First-principles data

We ran HSE06 on r2SCAN+rVV10 geometries on antipolar orthorhombic (Pbca) ZrO2 with In on 3.12% of the cation sites and Nb on 3.12% of the cation sites (stress-free, one quasi-random Zr30InNbO64 cell) (remark: not checked against measurements) and found that its energy relative to the polar orthorhombic Pca2_1 phase is -6.9 meV per formula unit.
When non-polar orthorhombic (Pbcn) HfO2 with Ce on 3.12% of the cation sites (stress-free, one quasi-random Hf31CeO64 cell) is calculated with r2SCAN+rVV10 (remark: not checked against measurements), the energy relative to the polar orthorhombic Pca2_1 phase is 66.2 meV per formula unit.
When Pbcn-phase HfO2 with Ni substituting 3.12% of the cations, compensated by O vacancies at 1.56% of O sites (stress-free, one quasi-random Hf31NiO63 cell) is calculated with DFT (LDA) (remark: not checked against measurements), the energy relative to the polar orthorhombic Pca2_1 phase is 129.6 meV per formula unit.
We ran DFT (r2SCAN) on vacancy-compensated antipolar Pbca-Hf0.5Zr0.5O2 (12.5 cation% Y, 6.25 cation% Ti, 3.12% of O sites vacant) (stress-free, one quasi-random Hf13Zr13Y4Ti2O62 cell) (remark: not checked against measurements) and found that its energy relative to the polar orthorhombic Pca2_1 phase is -7.8 meV per formula unit.
We ran r2SCAN+rVV10 on Dy-substituted m-phase ZrO2 (P21/c) with a Dy cation fraction of 18.8% and a compensating O-vacancy fraction of 4.69% (stress-free, one quasi-random Zr26Dy6O61 cell) (remark: not checked against measurements; the polar phase is strongly distorted; a more distorted form of the stress-free polar phase is lower) and found that its energy relative to the polar orthorhombic Pca2_1 phase is -6.9 meV per formula unit.
When non-polar orthorhombic (Pbcn) HfO2 with La on 6.25% of the cation sites, Sc on 6.25% of the cation sites and compensating vacancies on 3.12% of the O sites (stress-free, one quasi-random Hf28La2Sc2O62 cell) is calculated with r2SCAN+rVV10 (remark: not checked against measurements), the energy relative to the polar orthorhombic Pca2_1 phase is 72.2 meV per formula unit.
We ran DFT (LDA) on Bi-doped, O-deficient tetragonal ZrO2 (P42/nmc) with Bi on 6.25% of cation sites and compensating vacancies on 1.56% of O sites (stress-free, one quasi-random Zr30Bi2O63 cell) (remark: the same calculation in r2SCAN+rVV10 missed its lab check) and found that its energy relative to the polar orthorhombic Pca2_1 phase is -5.3 meV per formula unit.
We ran DFT (LDA) on Ce-doped t-Hf0.5Zr0.5O2 (P42/nmc, 9.38% Ce on cation sites) (stress-free, one quasi-random Zr15Hf14Ce3O64 cell) (remark: the same calculation in r2SCAN+rVV10 missed its lab check) and found that its energy relative to the polar orthorhombic Pca2_1 phase is 11.0 meV per formula unit.